Computed values

| Compound | Case | Functional | Remark | Result |
|---|---|---|---|---|
| OH-terminated amorphous Al2O3 (7.2 OH nm⁻²) | MoO2Cl2 adsorbed on a full inhibitor layer of 1,2,4-triazole (bound by triazole + OH* → C2H2N3* + H2O; 2.7 per nm²), less one molecule per cell,, 1.11 nm² supercell | transition-state theory on optB88-vdW//r2SCAN+rVV10 | not checked against measurements; one patch of a glass that a learned potential made; the slab has a lower form; with estimated vibrations | Arrhenius activation energy of molecular desorption (400 °C) 1.46 eV; log10 of the rate constant of molecular desorption in s⁻¹ (250 °C) 2.9; log10 of the rate constant of molecular desorption in s⁻¹ (400 °C) 6.1; log10 of the rate constant of molecular desorption in s⁻¹ (550 °C) 8.1 |
| bare (0001) face of ruthenium | butyltrihydroxysilane adsorbed, 1.01 nm² supercell | transition-state theory on rev-vdW-DF2//r2SCAN+rVV10 | this method missed its lab check on desorption | Arrhenius activation energy of molecular desorption (250 °C) 1.27 eV; log10 of the rate constant of molecular desorption in s⁻¹ (150 °C) 4.0; log10 of the rate constant of molecular desorption in s⁻¹ (250 °C) 6.9; log10 of the rate constant of molecular desorption in s⁻¹ (350 °C) 8.8; log10 of the rate constant of molecular desorption in s⁻¹ (450 °C) 10.2 |
| amorphous SiO2 with 4.1 OH per nm² | H2O adsorbed on a full inhibitor layer of HCOOH (bound by HCOOH + OH* → CHO2* + H2O; 4.1 per nm²), 1.45 nm² cell | transition-state theory on ωB97M-V//r2SCAN+rVV10 | r2SCAN+rVV10 missed its lab check on layers' densities and losses; one patch of a glass that a learned potential made; the reference surface relaxed to a lower form; the slab has a lower form | Arrhenius activation energy of molecular desorption (250 °C) 0.42 eV; log10 of the rate constant of molecular desorption in s⁻¹ (150 °C) 9.8; log10 of the rate constant of molecular desorption in s⁻¹ (250 °C) 10.8; log10 of the rate constant of molecular desorption in s⁻¹ (350 °C) 11.5; log10 of the rate constant of molecular desorption in s⁻¹ (450 °C) 11.9 |
| TiN(111) with a full monolayer of O at the next-layer N lattice sites and 1/3 ML H bonded to O | RuO4 adsorbed, 0.93 nm² supercell | transition-state theory on r2SCAN+rVV10 | not checked against measurements; includes a rearrangement of the surface | Arrhenius activation energy of molecular desorption (250 °C) 3.45 eV; log10 of the prefactor of molecular desorption in s⁻¹ (250 °C) 16.3; log10 of the rate constant of molecular desorption in s⁻¹ (150 °C) -24.8; log10 of the rate constant of molecular desorption in s⁻¹ (250 °C) -16.9; log10 of the rate constant of molecular desorption in s⁻¹ (350 °C) -11.6; log10 of the rate constant of molecular desorption in s⁻¹ (450 °C) -7.8 |
| bare (110) face of molybdenum | MoCl5 adsorbed on a full inhibitor layer of aniline (bound by aniline → C6H6N* + ½ H2; 2.6 per nm²), less one molecule per cell,, 1.54 nm² supercell | transition-state theory on rev-vdW-DF2//r2SCAN+rVV10 | not checked against measurements; with estimated vibrations | Arrhenius activation energy of molecular desorption (400 °C) 5.76 eV; log10 of the rate constant of molecular desorption in s⁻¹ (250 °C) -37.5; log10 of the rate constant of molecular desorption in s⁻¹ (400 °C) -25.1; log10 of the rate constant of molecular desorption in s⁻¹ (550 °C) -17.2 |
| OH-terminated amorphous HfO2 (6.7 OH nm⁻²) | trimethylindium adsorbed, 1.19 nm² supercell | transition-state theory on HSE06-D3(BJ)//r2SCAN+rVV10 | not checked against measurements; one patch of a glass that a learned potential made | Arrhenius activation energy of molecular desorption (250 °C) 1.27 eV; log10 of the rate constant of molecular desorption in s⁻¹ (150 °C) 3.1; log10 of the rate constant of molecular desorption in s⁻¹ (250 °C) 6.0; log10 of the rate constant of molecular desorption in s⁻¹ (350 °C) 8.0; log10 of the rate constant of molecular desorption in s⁻¹ (450 °C) 9.4 |
| bare W(110) | MoCl5 adsorbed on a full inhibitor layer of iodoethane (bound by EtI → C2H4* + I* + ½ H2; 2.7 per nm²), 1.48 nm² cell | transition-state theory on rev-vdW-DF2//r2SCAN+rVV10 | not checked against measurements; it binds more strongly between the inhibitors; the adsorbed precursor is ionized, so this holds only at about one per cell; with estimated vibrations | Arrhenius activation energy of molecular desorption (400 °C) 1.22 eV; log10 of the rate constant of molecular desorption in s⁻¹ (250 °C) 5.0; log10 of the rate constant of molecular desorption in s⁻¹ (400 °C) 7.7; log10 of the rate constant of molecular desorption in s⁻¹ (550 °C) 9.3 |
| amorphous Si3N4 with 4.3×10¹⁴ cm⁻² NH2 and 4.3×10¹⁴ cm⁻² NH | (cyclopentadienyl)tris(dimethylamido)hafnium adsorbed on a full inhibitor layer of 2,2,6,6-tetramethyl-3,5-heptanedione (enol) (bound by Hthd + NH2* → C11H19O2* + NH3; 1.7 per nm²), less one molecule per cell,, 1.16 nm² supercell | transition-state theory on HSE06-D3(BJ)//r2SCAN+rVV10 | not checked against measurements; one patch of a glass that a learned potential made; the reference layer relaxed to a lower form; the slab has a lower form; with estimated vibrations | Arrhenius activation energy of molecular desorption (250 °C) 0.87 eV; log10 of the rate constant of molecular desorption in s⁻¹ (150 °C) 8.7; log10 of the rate constant of molecular desorption in s⁻¹ (250 °C) 10.7; log10 of the rate constant of molecular desorption in s⁻¹ (350 °C) 12.0 |
| bare (111) face of copper | RuO4 adsorbed on a full inhibitor layer of pivalic acid (bound by tBuCOOH → C5H9O2* + ½ H2; 3.4 per nm²), 1.48 nm² supercell | transition-state theory on rev-vdW-DF2//r2SCAN+rVV10 | not checked against measurements; the inhibitors move aside, over an unknown barrier; with estimated vibrations | Arrhenius activation energy of molecular desorption (250 °C) 2.29 eV; log10 of the rate constant of molecular desorption in s⁻¹ (150 °C) -10.3; log10 of the rate constant of molecular desorption in s⁻¹ (250 °C) -5.1; log10 of the rate constant of molecular desorption in s⁻¹ (350 °C) -1.5 |
| bare (100)-oriented Si0.5Ge0.5 surface reconstructed into a p(2×2) pattern of tilted dimers | SiCl4 adsorbed, 1.22 nm² supercell | transition-state theory on r2SCAN+rVV10 | not checked against measurements; one random arrangement of the alloy | Arrhenius activation energy of molecular desorption (250 °C) 0.34 eV; log10 of the prefactor of molecular desorption in s⁻¹ (250 °C) 15.6; log10 of the rate constant of molecular desorption in s⁻¹ (150 °C) 11.6; log10 of the rate constant of molecular desorption in s⁻¹ (250 °C) 12.3; log10 of the rate constant of molecular desorption in s⁻¹ (350 °C) 12.8 |